{"compound": "adlayer of HfCp on Hf/N-terminated HfN(100)", "system": "1.03 nm² surface supercell", "method": "optB88-vdW//rev-vdW-DF2", "remark": "not checked against measurements; lies above a mixture of thinner and denser layers in rev-vdW-DF2", "mean energy of formation per adsorbate from Hf(s), CH4(g) and H2(g) at 1.9 per nm² [eV]": 4.49, "mean energy of formation per adsorbate from Hf(s), CH4(g) and H2(g) at 2.9 per nm² [eV]": 4.17}
{"compound": "gas-phase reaction Ge(Me-amd)2 → Ge(Me-amd) + Me-amd", "system": "Me-amd: N,N'-dimethylacetamidinato", "method": "r2SCAN-D4//PBE0-D3(BJ)", "remark": "not checked against measurements", "bond dissociation enthalpy at 298 K [kJ mol⁻¹]": 274.3}
{"compound": "β-Si3N4(0001), surface coverage 6.0 NH2 nm⁻² and 6.0 NH nm⁻²", "system": "reaction N-H* + SiH4 → N-SiH3* + H2 (first ligand exchange), surface cell area 1.50 nm²", "method": "transition-state theory on r2SCAN+rVV10", "remark": "this method missed its lab check on barriers", "log10 of the reaction rate per free site in s⁻¹ from the gas at 1 Torr and 100 °C": -13.2, "log10 of the reaction rate per free site in s⁻¹ from the gas at 1 Torr and 200 °C": -9.9, "log10 of the reaction rate per free site in s⁻¹ from the gas at 1 Torr and 300 °C": -7.8, "log10 of the reaction rate per free site in s⁻¹ from the gas at 1 Torr and 400 °C": -6.2, "log10(k/s⁻¹) from the adsorbed state at 100 °C": -6.3, "log10(k/s⁻¹) from the adsorbed state at 200 °C": -2.6}
{"compound": "TiN", "space_group": "Fm-3m", "system": "randomly placed Al atoms on Ti sites, 12.0 per 100 lattice sites, or 24% of the Ti sites, atoms at rest, averaged over directions", "method": "r2SCAN + Kubo-Greenwood on PBEsol geometries", "remark": "not checked against measurements", "residual electrical resistivity [μΩ cm]": 68.6, "concentration-normalised residual resistivity of the defects [μΩ cm per % of sites]": 5.7}
{"compound": "P42/nmc tetragonal Hf0.5Zr0.5O2, Mg on 3.12% of cation sites, compensating O vacancies on 1.56% of O sites", "system": "epitaxial constraint: polar phase (111), biaxial strain 0%, orientation of lowest energy for this phase, 1 SQS, Zr16Hf15MgO63", "method": "DFT (LDA)", "remark": "not checked against measurements", "mean high-frequency relative permittivity": 5.33}
{"compound": "gaseous Al(N(CH3)2)3", "system": "p = 10 Pa, p(N2) = 100 Pa", "method": "unimolecular rate theory on PBE0-D3(BJ)", "remark": "the same calculation in ωB97M-V missed its lab check on main-group rates; the vapour is mostly oligomers, which may decompose faster; faster routes may be missing", "log10 of the total one-step unimolecular decomposition rate by way of monomers in s⁻¹ (100 °C)": -17.8, "log10 of the total one-step unimolecular decomposition rate by way of monomers in s⁻¹ (200 °C)": -9.6, "log10 of the total one-step unimolecular decomposition rate by way of monomers in s⁻¹ (300 °C)": -4.3, "log10 of the total one-step unimolecular decomposition rate by way of monomers in s⁻¹ (400 °C)": -0.5, "temperature at which the total one-step unimolecular decomposition rate by way of monomers reaches 0.01 s⁻¹ [°C]": 355}
{"compound": "silicon dangling bond back-bonded to one oxygen and two germanium atoms near the interface of HfO2/SiO2 on Si0.75Ge0.25(001) biaxially strained to match silicon", "system": "0.4 Å into the Si0.75Ge0.25 from interface 4, the lower (001) face of Si0.75Ge0.25 against SiO2, total charge 0, reaction: Si-H + HF → Si-F + H2", "method": "HISS + transition-state theory with a kT/h prefactor", "remark": "one path at one site in one model; the molecule starts bonded to another atom; an end point may not be fully relaxed; not checked against measurements", "log10(k_forward [s⁻¹]), ZPE included, at 125 °C": -11.3, "log10(k_forward [s⁻¹]), ZPE included, at 400 °C": -1.2}
{"compound": "InGaZnO4", "space_group": "P2/m, #10", "system": "Pt replacing Ga, Ga and Zn ordered in rows, charge 0, spin 1/2, about Cs symmetry, nucleus: In with 6 O at 2.14 to 2.23 Å, 3.64 Å from the atom with the most spin, mean of 2 alike", "method": "PBEsol on HSE06 geometries", "¹¹⁵In nuclear quadrupole coupling constant [MHz]": 157, "Voronoi atomic spin population ρ [electrons]": 0.000}
{"compound": "Ge(111) with a monolayer of H (one on each outermost Ge atom)", "system": "etch step (*Ge)GeHCl2 + HF(g) → *GeH + GeHCl2F(g) (HF breaking the last Ge-Ge back bond), 1.25 nm² supercell", "method": "r2SCAN+rVV10", "change in surface-normal dipole per cell at the TS vs. the pre-reaction surface (outward positive) [e Å]": -0.11, "Hirshfeld atomic charge q(F) of the reacting atom at the TS [e]": -0.19, "Hirshfeld atomic charge q(H) of the reacting atom at the TS [e]": 0.02, "change in outward dipole moment per cell after the reaction step and removal of any gaseous product, relative to the surface before the step [e Å]": 0.30}
{"compound": "MoP", "space_group": "P-6m2", "system": "r2SCAN structure", "method": "hybrid DFT (HSE06)", "Sharvin conductance per unit area through the (0001) plane [×10¹⁵ S/m²]": 0.703, "Sharvin conductance per unit area through the (10-10) plane [×10¹⁵ S/m²]": 0.580, "Sharvin conductance per unit area through the (11-20) plane [×10¹⁵ S/m²]": 0.583, "Sharvin conductance per unit area through the (10-11) plane [×10¹⁵ S/m²]": 0.656}
{"compound": "Mo(PhEt) adsorbed on Mo(110)", "system": "PhEt: ethylbenzene", "method": "RPBE//rev-vdW-DF2", "remark": "the same calculation in rev-vdW-DF2 missed its lab check", "formation energy relative to Mo(s), CH4(g) and H2(g) [eV]": 8.78}
{"compound": "an isolated pair of neutral He atoms", "system": "lowest electronic state found, head-on collision, by centre-of-mass energy", "method": "scalar-relativistic MP2", "remark": "the same calculation in r2SCAN missed its lab check on noble gases' repulsion below 80 eV", "minimum internuclear distance at a collision energy of 1 eV [Å]": 1.334, "minimum internuclear distance at a collision energy of 3 eV [Å]": 1.070, "minimum internuclear distance at a collision energy of 10 eV [Å]": 0.768, "minimum internuclear distance at a collision energy of 30 eV [Å]": 0.479, "minimum internuclear distance at a collision energy of 100 eV [Å]": 0.2318, "minimum internuclear distance at a collision energy of 300 eV [Å]": 0.1157}